Q: What does DFT (r2SCAN) give for substitutional beryllium on the germanium site in tetragonal Hf3Ge2 (space group P4/mbm, #127) (1-in-12 replacement)?
A: The substitution energy is 1.5 eV.

Q: What does BEEF-vdW give for the (10-11) surface plane of rhombohedral Pd8AuSn6 (space group R-3, #148) (d_slab = 12.4 Å)?
A: The density of states within about 0.2 eV of the Fermi level is 0.438 states/eV per atom.

Task: estimate the HSE03 result for Al substituting for Ga (11-fold site) in CaPd4Ga6 (space group P-6m2) (5.56% Al).
Answer: density of states within about 0.4 eV of the Fermi level 0.311 states/eV per atom

Task: estimate the DFT (r2SCAN) result for Sc3InGa4O12 (space group C2/m).
Answer: volume 11 Å³/atom

Q: What does DFT (PBEsol) give for orthorhombic BaSrCo3O5 (space group Imm2, #44)?
A: The formation energy is -1.6 eV/atom.

Task: estimate the DFT (PBEsol) result for orthorhombic Mg6Pd5Sn (space group Immm, #71).
Answer: elastic Debye temperature 297.9 K

Q: What does DFT (r2SCAN) give for the (100) surface plane of tetragonal TaRh2Al (space group I4/mmm, #139) (d_slab = 8.1 Å)?
A: The surface energy is 2.5 J/m2.

Q: What does DFT (r2SCAN) give for the (110) surface plane of tetragonal Rh5Pd (space group P4/mmm, #123) (d_slab = 3.8 Å)?
A: The surface energy is 2.5 J/m2.

Task: estimate the TM result for the (110) surface of MgRh3In2 (space group P4/mmm) (9.0 Å film).
Answer: work function 4.5 eV

Task: estimate the mBEEF result for the (110) surface plane of tetragonal TaCo4Al5 (space group P4/mmm, #123) (d_slab = 8.0 Å).
Answer: density of states within about 0.2 eV of the Fermi level 0.673 states/eV per atom

Task: estimate the SevenNet-l3i5 (machine-learned potential) result for a neutral oxygen vacancy defect (next to 1 Bi, 1 Ir and 1 Sc) in orthorhombic Sc2IrBiO8 (space group Cmmm, #65) (24-atom supercell, elemental reference states) (remark: not the ground state).
Answer: formation energy 2.0 eV

Q: What does DFT (LDA) give for the (001) surface plane of tetragonal NiAu (space group P4/nmm, #129) (d_slab = 13.9 Å)?
A: The density of states within about 0.2 eV of the Fermi level is 1.109 states/eV per atom, the spin polarisation near the Fermi level is -57.62 %, the largest spin moment on one atom is 0.456 μB, the magnetocrystalline anisotropy (positive for an easy axis) is 0.157 meV/atom, the magnetocrystalline anisotropy per area of the film (positive for an easy axis) is 2.575 mJ/m² and the orbital moment of the most magnetic element is 0.046 μB.